First-principles data

| crystal | system | functional | remark | result |
|---|---|---|---|---|
| reactant complex of the gas-phase ligand exchange MoO2Cl2 + SiH3N(CH3)2 → MoO2(N(CH3)2)Cl + SiH3Cl | multiplicity = 1 | PBE0-D3(BJ)//ωB97X-D3(BJ) | not checked against measurements | enthalpy relative to the separated reactants at 298 K -57.9 kJ mol⁻¹ |
| the aqueous cleavage of the Si-O bond of Si(SiH3)3-OH (a cluster model of silicon) by F⁻ | 3 further explicit waters, etchant at 1 mol/L, associative path | DLPNO-CCSD(T)/CBS//B3LYP-D4 plus ωB97M-V/SMD solvation | this method missed its lab check | effective activation Gibbs energy at 25 °C (maximum rise above the lowest preceding minimum, reactants included) 92.2 kJ mol⁻¹; log₁₀(k_TST/s⁻¹) per bond (25 °C, [etchant] = 1 M) -3.4 |
| a-SiO2 slab with 4.1 surface OH per nm² | reaction OctPO3H2 → C8H18O3P* + H* (by O-H scission, opening one of the surface's Si-O bonds; OctPO3H2 = octylphosphonic acid), 2.90 nm² surface unit cell | ωB97M-V//r²SCAN+rVV10 | r2SCAN+rVV10 missed its lab check on barriers; a lower path may exist; one patch of a glass that a learned potential made; the slab has a lower form | activation barrier relative to the adsorbed state 0.67 eV; saddle-point energy relative to the isolated reactants -1.12 eV |
| Cu diffusion along the Σ5(310)[001] STGB in fcc Au | - | DFT (PBEsol) | the same calculation in r2SCAN missed its lab check | relative energy of substitutional Cu, referenced to the most stable Cu state there 0.00 eV; energy of the Cu–vacancy complex on Au sites above the most stable Cu configuration there 0.42 eV; relative energy of the Cu interstitial or interstitialcy, referenced to the most stable Cu state there 0.44 eV |